Simulation summary

compound & symmetry & theory & result \\
\hline
Rh$_7$Te & #225 & r2SCAN & total DOS at the Fermi energy calculated with SOC 0.96 per eV per atom \\
MnW$_2$B$_2$ & #127 & r2SCAN & avg. Bader charge (W) 0.79 e; avg. Bader charge (Mn) 0.44 e; avg. Bader charge (B) -1.00 e \\